Computed values

Q: What does r²SCAN give for LiNpSb2O8 in #65?
A: The effective mass of holes in the a direction is 2.7 m_0, the effective hole mass parallel to b is 4.4 m_0 and the c-axis hole effective mass is 16 m_0.